DFT-r2SCAN predicts that a Pd-for-Ir substitution in intermetallic Y₃Ir₂RhZn₃ (space group P6̄2m) (25% Pd substitution) has a cell parameter a of 7.121 Å, a unit-cell edge length c of 3.892 Å, an avg. dopant–NN distance (9 neighbors) of 2.882 Å and a volumetric strain based on volume per atom of 0.723 %.
rev-vdW-DF2 predicts that a neutral H interstitial in Hf2AlN MAX phase (space group P63/mmc) (32-atom cell) has an electronic density of states near the Fermi level (within about 0.4 eV) of 0.324 states/eV per atom.
DFT-r2SCAN gives intermetallic Cu₃Al(101̄0) (space group P6₃/mmc) (film thickness 8.9 Å) (remark: doubtful) a work function of 4.6 eV.
DFT-r2SCAN predicts that intermetallic SrLa₄Pt₄(100) (space group I4/m) (film thickness 14.3 Å) has a work function of 2.9 eV.
HISS predicts that a (100) slab of yttrium bismuth selenide Y₅Bi₄Se (space group I4/m) (film thickness 14.5 Å) has a work function of 3.5 eV.
DFT-PBEsol predicts that Ni substituting for Pt (site 1 of 5) in WPt14Pd (space group P4/mmm) (1 in 28) (remark: doubtful) has a total magnetic moment per cell of 1.109 μ_B.
MACE-MPA-0 (machine-learned potential) gives a (010) slab of gold cobalt sulfide AuCoS₂ (space group P2/c) (film thickness 16.6 Å) an E_surf of 0.5 J/m^2.
r2SCAN+rVV10 predicts that a two-dimensional crystal of tungsten tin sulfide W₄SnS₁₀ (space group Cm) (thickness of 2 layers) (remark: doubtful) has an electron affinity (EA) of 5.6 eV.
DFT-PBEsol predicts that the (110) surface of Sr2Ag (space group C2/m) (12.0 Å film) has a work function of 2.6 eV.
DFT-r2SCAN gives a neutral Ta monovacancy (next to 1 Cr, 9 Ta and 4 W) in intermetallic Ta₄WCr (space group P4/mmm) (24-atom supercell, referenced to the pure elements) an E_form of 4.1 eV.
DFT-r2SCAN predicts that Mg2SeTe (space group Cm) has a computed largest spacing between adjacent energy levels near the Fermi level of 2.754 eV and a computed HOMO-LUMO energy gap ΔEHL of 2.754 eV.
DFT-HSE06 gives the lithium thallium bromide Li₃Tl₂Br₅ (space group C2/m) a cell parameter a of 14.74 Å, a length of lattice vector b of 4.247 Å, a unit-cell edge length c of 10.20 Å, a ρ of 4.833 g/cm3, a mean nearest-neighbour (NN) spacing of 2.713 Å and a β (conventional cell) of 116.9 °.
DFT-r2SCAN gives the molybdenum cobalt germanide MoCoGe (space group Pnma) an electronic density of states near the Fermi level (within about 0.4 eV) of 0.837 states/eV per atom.
DFT-PBEsol predicts that BaSnS3 (space group C2/m) has a formation enthalpy of -1.1 eV/atom.
MACE-MPA-0 (machine-learned potential) predicts that ordered Zr₀.₅Ti₀.₅O₂(110) (space group I4₁md) (film thickness 7.1 Å) has an E_surf of 0.8 J/m^2.
DFT-PBEsol gives the cobalt palladium antimonide CoPdSb₂ (space group P3̄m1) an electronic density of states near the Fermi level (within about 0.2 eV) of 0.604 states/eV per atom, a mean Fermi speed of 5.095 10⁵ m/s, an arithmetic mean of the Voigt and Reuss shear moduli of 53.03 GPa, a VRH-averaged elastic modulus E of 140.8 GPa, an elastic modulus C11 of 198.8 GPa and an elastic modulus C12 of 112.8 GPa.
DFT-HSE06 predicts that PtAuAl2 (space group P21/c) has an electronic density of states near the Fermi level (within about 0.4 eV) of 0.178 states/eV per atom.
DFT-HSE06 gives neutral antisite Ti on the Zr sublattice (site 1 of 2) in ordered Zr₁.₅Ti₁.₅Au (space group Pmm2) (32-atom supercell, referenced to the pure elements) (remark: doubtful: it includes the strain energy of another functional's geometry) an E_form of 0.1 eV.
DFT-PBEsol gives intermetallic Mg₅Ag₄Cu(101) (space group P4/mmm) (film thickness 12.6 Å) a computed VBM–CBM gap of 0.0 eV.
DFT-r2SCAN gives the strontium calcium aluminum oxide SrCaAl₂O₅ (space group Cm) an electron band mass of 0.49 m₀.
DFT-r2SCAN predicts that intermetallic ScHfIr₂ (space group P4/mmm) has a cell parameter a of 3.120 Å, a unit-cell edge length c of 7.009 Å, a ρ of 14.79 g/cm3, a mean nearest-neighbour (NN) spacing of 2.807 Å and a shortest interatomic distance of 2.797 Å.
rVV10 predicts that Sb substituting for Te (9-fold site) in WSnS2Te2 (space group Cm) (1 in 12) (remark: doubtful) has an energy of substitution of 0.2 eV.
PET-OMat-S (machine-learned potential) gives an Ag-for-Mg substitution in intermetallic CaMgScIn (space group F4̄3m) (sublattice concentration 1/8) an energy of substitution of -0.5 eV.
r2SCAN+SOC gives intermetallic Nb₂WMo₄ (space group Fmm2) an electronic density of states near the Fermi level (within about 0.4 eV) of 0.544 states/eV per atom.
DFT-r2SCAN gives a neutral In vacancy in SrAu4ZnIn (space group I-4m2) (28-atom cell) an average outward displacement of the defect's nearest neighbors of -0.193 Å and a largest displacement of a host atom of 0.871 Å.
DFT-PBEsol gives neutral N in an interstitial position in intermetallic BaLa₈Ir₄ (space group P1̄) (simulation box of 26 atoms) an electronic density of states near the Fermi level (within about 0.4 eV) of 0.818 states/eV per atom.
HSE12s predicts that a neutral Te vacancy in a sheet of Mo2Se3Te (36-atom cell) has a computed largest spacing between adjacent energy levels near the Fermi level of 1.435 eV and a computed HOMO-LUMO energy gap ΔEHL of 1.435 eV.
vdW-DF3-opt1 gives Ge₂SnCl₇F (space group Cm) (remark: doubtful: it includes the strain energy of another functional's geometry) a Ge₂SnF₈–Ge₂SnCl₈ mixing energy (C2/m endmembers as reference) of 12.68 meV/atom.
r2SCAN+D3(BJ)-ATM gives intermetallic CaMg₆Zn₆ (space group P6/mmm) a formation enthalpy of -0.1 eV/atom.
r2SCAN+rVV10 predicts that Pt3AuZn4 (space group P4/mmm) has an electronic density of states near the Fermi level (within about 0.4 eV) of 0.232 states/eV per atom.
BLYP gives a neutral Si monovacancy (next to 2 Hf, 1 Mo, 9 Si and 2 W) in hafnium tungsten molybdenum silicide HfWMo₂Si₈ (space group Cmmm) (24-atom supercell, referenced to the pure elements) (remark: doubtful: it includes the strain energy of another functional's geometry) an E_form of 1.2 eV.
DFT-HSE06 predicts that intermetallic IrCo₅Ni(100) (space group I4mm) (film thickness 5.1 Å) (remark: doubtful: the cells may differ in a second way, such as a distortion that only some of them made, so their differences needn't come from the stated change) has a magnetic moment per atom of 1.6 Bohr magnetons per atom.